Compound & Space group & System & Functional & Remark & Result & measured \\
\hline
avogadrite (KBF4) & Pnma & - & LDA & doubtful: it includes the strain energy of another functional's geometry & ΔEf -3.19 eV per atom & formation enthalpy -1887 kJ/mol (single crystal, 298 K, reaction calorimetry) \\
trigonal CoNi2Ga6 & P-3m1 & neutral He interstitial defect (He_i), 36-atom cell, from the pure elements & HSE06 & doubtful: it includes the strain energy of another functional's geometry & defect formation enthalpy ΔHf 3.36 eV & - \\